Simulation summary

| crystal | system | method | remark | result |
|---|---|---|---|---|
| a Ge dangling bond (backed by two Si and one Ge) near the interface of SiO2 on relaxed Si0.5Ge0.5(001) | 0.9 Å into the Si0.5Ge0.5 from interface 1, total charge 0, reaction: Ge• + H2S → Ge-SH + H | r2SCAN meta-GGA | one path at one site in one model; the released atom ends up bonded, not free; not checked against measurements | initial-state energy relative to the isolated neutral dangling bond and gas-phase H2S 0.28 eV; formation energy of the final state from the neutral dangling bond and gas-phase H2S 0.58 eV |
| Si dangling bond backed by three C near the nitrided SiO2/4H-SiC interface on the polar faces | 0.7 Å into the 4H-SiC from interface 1, the Si face, (0001), of 4H-SiC against nitrided SiO2, total charge 0, reaction: Si• + H2S → Si-SH + H | r2SCAN+rVV10 | one path at one site in one model; the bonds that change differ from those named; not checked against measurements | initial-state energy relative to the isolated neutral dangling bond and gas-phase H2S 0.24 eV |